hexagonal Hf-Pd-Al compound Hf<sub>3</sub>Pd<sub>2</sub>Al<sub>3</sub> (space group P-62m), in the Hf<sub>3</sub>Pd<sub>2</sub>In<sub>3</sub> lattice by r2SCAN -> mean NN distance 2.855 Å, average nearest-neighbor distance at the 12-coordinate Al site 3.108 Å
tetragonal Al<sub>2</sub>GeO<sub>2</sub> (space group I4/mmm), in the Sc<sub>2</sub>GeO<sub>2</sub> lattice by r2SCAN -> mean NN distance 2.246 Å, average nearest-neighbor distance at the 4-coordinate Al site 1.946 Å